Compound; Space group; System; Method; Formation energy [eV]
KYRuH6; F-43m; Y_Ru^{×}, 72-atom supercell, elemental reference states; GGA-PBEsol; 2.69